Calculated properties

Crystal	Space group	Functional	Remark	Calculated minimum direct band gap [eV]
InSnSeCl	Pmn21, orthorhombic	HSE06	-	1.20
CsSbTe2	R-3m	PBE	-	1.20
MgAlTe2I	P3m1, trigonal	HSE06	-	2.00
RbMnCl3	Pm-3m	r2SCAN+U+rVV10	-	4.84
lead(II) thiocyanate	C2/c, monoclinic	HSE06	-	3.56
Rb2LiTlF6	Fm-3m, cubic	HSE06	-	5.50
Au2S	Pbcm	HSE06	-	2.19
BaNiO2	Cmcm, orthorhombic	r2SCAN	-	1.79
Na2SeO4	Fddd	HSE06	-	5.77
Sm3CuSnS7	P63, hexagonal	HSE06	4f levels left out	2.65
AcAgPo2	P21/c	HSE06	-	0.76
indium selenide chloride	Pmmn, orthorhombic	r2SCAN+rVV10	-	1.24